Simulation summary

Formula	Space group	Case	Method	N(E) within ~0.2 eV of EF [states/eV per atom]	Spin polarization near EF [%]	Highest spin moment of any atom [μ_B]	Average in-plane stress (tensile positive) [GPa]
ordered Sr₀.₅Ba₀.₅RuO₃	P4/mmm, no. 123	-1% biaxial strain in the (001) plane	GGA-PBEsol	0.541	6.53	1.086	-3.756